PBE predicts that PtPdNi₂Ge₄ (space group Pm) has a length of lattice vector a of 5.610 Å, a cell length b of 3.607 Å, a lattice parameter c of 6.066 Å, a mass density of 9.597 g/cm3, a ⟨dNN⟩ of 2.445 Å and a lattice parameter β (conventional cell) of 90.06 °.